CCSD(T)//ωB97X-D3(BJ) run on gas-phase dissociative ionization e⁻ + InMeF2 → InF2⁺ + CH3 + 2 e⁻ (remark: not checked against measurements) finished: thermochemical threshold energy at 0 K = 11.76 eV